DFT results

ordered W0.25Mo0.75Se1.5Te0.5 (P-6m2, No. 187), neutral vacant selenium site (site 3 of 3), 36-atom simulation cell
functional: rVV10
calculated HOMO-LUMO energy gap ΔE_HL: 0.061 eV

Al4 Ni3 Ti1 (I4/mmm, No. 139)
functional: DFT (PBEsol)
C13: 122.2 GPa
C33: 198.3 GPa
C44: 109.0 GPa
highest spin magnetic moment among all atomic sites: 0.455 μB
Poisson's ratio (Hill): 0.274
longitudinal sound speed in the polycrystalline material: 6.866 km/s

As1 Cd1 I1 Mg3 Se2 (P1, No. 1)
functional: HSE06 hybrid DFT
E_form: -0.98 eV per atom

CsScS2 (R3m)
functional: PET-OMat-S (machine-learned potential)
G_H: 25.38 GPa
Young's modulus (Voigt–Reuss–Hill average): 64.14 GPa
C11: 79.38 GPa
C12: 28.22 GPa
C13: 22.69 GPa
C33: 102.1 GPa

Ti2WRh (P4/mmm), (110) surface, 4.4 Å film
functional: HSE03
WF: 4.13 eV

Co1 W1 (P63/mmc, No. 194)
functional: DFT (PBEsol)
density of states within about 0.4 eV of the Fermi energy: 0.924 states/eV per atom

Zn3SSe2 (I-4m2)
functional: PET-MAD-S 1.6 (machine-learned potential)
mean atomic volume: 21.6 Å3/atom

Heusler ScNi2Al, (110) slab, 4.2 Å slab
functional: r2SCAN meta-GGA
WF: 3.51 eV

Li1 Na1 Te1 (Pnma, No. 62), (010) slab, 9.1 Å slab
functional: HSE06 hybrid DFT
mean nearest-neighbour (NN) spacing: 2.826 Å
slab thickness between the outermost nuclei: 6.900 Å
shortest interatomic distance: 2.699 Å

zinc-blende gallium monophosphide, vanadium on the gallium site, substituted fraction x = 1/27
functional: HSE06 hybrid DFT
remark: doubtful: it includes the strain energy of another functional's geometry
substitution energy: 0.31 eV

Al1 Co2 Ge2 (P-3m1, No. 164), (0001) slab, 4.7 Å slab
functional: PBEsol+DMFT
largest long-lived d-shell local moment in the paramagnetic state: 0.166 μB
maximum instantaneous local moment of a d shell: 1.385 μB
quasiparticle mass enhancement: 1.337

cubic pyrochlore calcium pyrotantalate, gold on the calcium site, substituted fraction x = 1/8
functional: HSE12s
calculated HOMO-LUMO energy gap ΔE_HL: 1.933 eV
M_tot per cell: 1 μB
highest spin magnetic moment among all atomic sites: 0.655 μB

As1 Au1 Te1 (C2/m, No. 12), (100) slab, 11.9 Å slab
functional: WC
remark: doubtful: it includes the strain energy of another functional's geometry
surface energy σ: 0.29 J/m²

Ag3 N1 O3 Se1 (R3c, No. 161), platinum on the silver site, substituted fraction x = 1/12
functional: rev-vdW-DF2
remark: doubtful: it includes the strain energy of another functional's geometry
substitution energy: 1.45 eV

W2Pt4Ni3, (100) film, about 8 Å thick (on the ordered crystal's own axes), with Cu for the outermost Ni
functional: r2SCAN meta-GGA
WF: 4.16 eV

ordered Mg0.4Zn0.6S0.6Te0.4 (R3m, No. 160)
functional: r2SCAN meta-GGA
electron effective mass: 0.23 m₀

6R-tantalum(IV) selenide, barium on the tantalum site (site 2 of 2), substituted fraction x = 1/8
functional: vdW-DF3-opt2
remark: doubtful: it includes the strain energy of another functional's geometry
substitution energy: 2.59 eV

Ga1 Pd2 Y3 (P4/mmm, No. 123)
functional: optPBE-vdW
density of states within about 0.4 eV of the Fermi energy: 0.622 states/eV per atom

MnCoPt2Ni2 (P2/m), (001) surface, 12.7 Å film
functional: HSE06 hybrid DFT
net magnetization: 1.47 Bohr magnetons per atom

Be17 Hf2 (R-3m, No. 166), titanium on the hafnium site, substituted fraction x = 1/4
functional: rVV10
substitution energy: 0.32 eV

Co2 Ir3 Ni1 Y6 Zn3 (Imm2, No. 44)
functional: SOGGA
remark: doubtful: it includes the strain energy of another functional's geometry
E_form: -0.51 eV per atom

Cd2 Pb1 Se1 Te2 (Cm, No. 8), (010) slab, 6.8 Å slab
functional: HSE06 hybrid DFT
surface energy σ: 0.21 J/m²

S8 Ta1 V2 W1 (P3m1, No. 156)
functional: HSE06+D3(BJ)
highest spin magnetic moment among all atomic sites: 1.168 μB

Zr3Ta2C5, (100) film, about 14 Å thick ({211} on the underlying cubic axes), with Mo for the outermost Ta
functional: HISS
calculated energy gap: 0.00 eV

NiSi2P3 (Imm2), (100) surface, 3.5 Å film
functional: WC
remark: doubtful
density of states within about 0.2 eV of the Fermi energy: 0.458 states/eV per atom

N9 Ta16 V2 (C2/m, No. 12), close dopant pair
functional: DFT (PBEsol)
density of states within about 0.4 eV of the Fermi energy: 0.418 states/eV per atom
pair interaction energy E_int (negative values indicate attraction): -0.009 eV

C3 Ge5 Si4 Sn4 (P1, No. 1)
functional: DFT (PBEsol)
remark: doubtful: it relaxed to a cell whose proportions differ from the given one's by over 8%
density of states within about 0.4 eV of the Fermi energy: 0.114 states/eV per atom

Ca1 H1 P1 Zn1 (Cmc21, No. 36)
functional: GW (G0W0@PBEsol)
calculated energy gap: 1.67 eV

As1 Sc1 Y1 (P4/nmm, No. 129)
functional: OFR2
remark: doubtful: it includes the strain energy of another functional's geometry
E_form: -1.13 eV per atom

ordered HfSi0.5Ge0.5O4 (I-4m2, No. 119)
functional: mBJ
harmonic average of the effective mass of holes over crystal directions: 3.362 m₀

Li2RuBr6 (P-31m)
functional: rVV10
bulk modulus B: 20 GPa

Ru5 Si3 (Pbam, No. 55), tin on the ruthenium site (next to 8 Ru and 6 Si), substituted fraction x = 1/20
functional: SCAN
density of states within about 0.4 eV of the Fermi energy: 0.555 states/eV per atom